Calculated properties

α-Al2O3 (R-3c), Na on Al's site, charge -2 by DFT (PBEsol) -> on-site force constant of Na (softest direction) 8.6 eV/Å², on-site force constant of Na (intermediate direction) 14.3 eV/Å², on-site force constant of Na (stiffest direction) 14.3 eV/Å²
zincite (ZnO), sodium atom occupying a zinc lattice site, net charge -1 e by DFT (PBEsol) -> on-site force constant of Na (softest direction) 5.9 eV/Å², on-site force constant of Na (intermediate direction) 6.6 eV/Å², on-site force constant of Na (stiffest direction) 6.6 eV/Å²
4H-SiC (P63mc), Na on C's site, 4H polytype, hexagonal (h) C site, charge +3, Na relaxed off the site, like an interstitial beside a vacancy by r2SCAN meta-GGA -> on-site force constant of Na (softest direction) 4.7 eV/Å², on-site force constant of Na (intermediate direction) 11.9 eV/Å², on-site force constant of Na (stiffest direction) 15.2 eV/Å²
MgO (magnesium oxide) (Fm-3m, No. 225), sodium atom occupying a magnesium lattice site, net charge -1 e by HSE06 hybrid DFT -> on-site force constant of Na (in any direction) 9.7 eV/Å²
C (Fd-3m), Na on C's site, neutral, 3 unpaired electrons by r2SCAN meta-GGA (remark: rough, as a distortion around the defect is nearly unstable) -> on-site force constant of Na (softest direction) 17.7 eV/Å², on-site force constant of Na (intermediate direction) 17.7 eV/Å², on-site force constant of Na (stiffest direction) 18.7 eV/Å²
rutile SnO₂ (P4₂/mnm, No. 136), sodium atom occupying a tin lattice site, net charge -3 e by DFT (PBEsol) -> on-site force constant of Na (softest direction) 4.9 eV/Å², on-site force constant of Na (intermediate direction) 7.7 eV/Å², on-site force constant of Na (stiffest direction) 9.3 eV/Å²
diamond-cubic Ge (Fd-3m, No. 227), interstitial sodium atom, net charge +1 e by r2SCAN meta-GGA -> on-site force constant of Na (in any direction) 6.5 eV/Å²
2H-AlN, sodium atom occupying an aluminum lattice site, net charge -2 e by r2SCAN meta-GGA -> on-site force constant of Na (softest direction) 8.1 eV/Å², on-site force constant of Na (intermediate direction) 10.4 eV/Å², on-site force constant of Na (stiffest direction) 10.4 eV/Å²
beta-Ga2O3 (C2/m), Na on Ga's site, octahedral Ga site, charge -2 by HSE06 hybrid DFT -> on-site force constant of Na (softest direction) 5.7 eV/Å², on-site force constant of Na (intermediate direction) 9.0 eV/Å², on-site force constant of Na (stiffest direction) 9.7 eV/Å²
ZnInGaO4 (R3m), Na on In's site, ordered model, charge -2 by r2SCAN meta-GGA -> on-site force constant of Na (softest direction) 2.9 eV/Å², on-site force constant of Na (intermediate direction) 6.0 eV/Å², on-site force constant of Na (stiffest direction) 6.0 eV/Å²
cubic AlP, sodium atom occupying an aluminum lattice site, net charge -2 e by HSE06 hybrid DFT (remark: its small supercell probably lowers the symmetry) -> on-site force constant of Na (softest direction) 5.1 eV/Å², on-site force constant of Na (intermediate direction) 5.1 eV/Å², on-site force constant of Na (stiffest direction) 5.3 eV/Å²